Computed values

α-MoNiO4 was studied in r²SCAN+U, with HSE06's ε∞, where its highest vibration at Γ, with the longitudinal shift equals 1024 cm⁻¹.
gadolinium scandium oxide (GdScO3) (Pnma) was studied in r²SCAN, with HSE06's ε∞, where its highest vibration at Γ, with the longitudinal shift equals 697 cm⁻¹ and its static birefringence equals 0.69.
sodium iron molybdenum oxide (NaFe2Mo3O12) (P-1) was studied in r²SCAN+U, with HSE06's ε∞, where its highest vibration at Γ, with the longitudinal shift equals 997 cm⁻¹ and its largest principal refractive index equals 1.99.
Within r²SCAN, with HSE06's ε∞, lanthanum zirconium oxide (LaZr9O20) (P1) is found to have a highest vibration at Γ, with the longitudinal shift of 752 cm⁻¹ and a largest principal refractive index of 2.30.
yttrium nickel manganese oxide (Y2NiMnO6) (P21/c) was studied in r²SCAN+U, with HSE06's ε∞, where its highest vibration at Γ, with the longitudinal shift equals 697 cm⁻¹ and its largest principal refractive index equals 2.32.
manganese iron chromium oxide (Mn2FeCr3O8) (R-3m) was studied in r²SCAN+U, with HSE06's ε∞, where its highest vibration at Γ, with the longitudinal shift equals 685 cm⁻¹ and its polar coupling factor 1/ε∞ − 1/ε0 equals 0.1224.
melilite-type V2CoK2O7 was studied in r²SCAN+U, with HSE06's ε∞, where its highest vibration at Γ, with the longitudinal shift equals 987 cm⁻¹.
inverse spinel Fe2NiO4 (Imma) was studied in r²SCAN+U, with HSE06's ε∞, where its highest vibration at Γ, with the longitudinal shift equals 707 cm⁻¹ and its static birefringence equals 0.42.
zinc manganese palladium oxide (Zn2MnPd2O8) (C2/m) was studied in r²SCAN, with HSE06's ε∞, where its highest vibration at Γ, with the longitudinal shift equals 710 cm⁻¹ and its static birefringence equals 0.23.
Within r²SCAN, with HSE06's ε∞, lithium calcium iron nitride (LiCa2FeN2) (P42/mnm) is found to have a highest vibration at Γ, with the longitudinal shift of 775 cm⁻¹.
barium gadolinium copper oxide (Ba2GdCu3O6) (P4/mmm) was studied in r²SCAN+U, with HSE06's ε∞, where its highest vibration at Γ, with the longitudinal shift equals 670 cm⁻¹ and its static birefringence equals 0.089.
NaGdTi2O6 (Pmc21) was studied in r²SCAN+U, with HSE06's ε∞, where its highest vibration at Γ, with the longitudinal shift equals 888 cm⁻¹ and its largest principal refractive index equals 2.23.
Within r²SCAN+U, with HSE06's ε∞, barium nickel oxide (BaNi4O8) (R-3m) is found to have a highest vibration at Γ, with the longitudinal shift of 670 cm⁻¹.
zinc indium chromium sulfide (Zn2InCr3S8) (R-3m) was studied in r²SCAN, with HSE06's ε∞, where its highest vibration at Γ, with the longitudinal shift equals 387 cm⁻¹ and its largest principal refractive index equals 2.69.
Within r²SCAN+U, with HSE06's ε∞, Fe3Mn3Li4Sb2O16 (P1) is found to have a highest vibration at Γ, with the longitudinal shift of 751 cm⁻¹ and a largest principal refractive index of 2.13.
calcium copper oxide (Ca2CuO3) (Immm) was studied in r²SCAN+U, with HSE06's ε∞, where its highest vibration at Γ, with the longitudinal shift equals 748 cm⁻¹ and its static birefringence equals 0.514.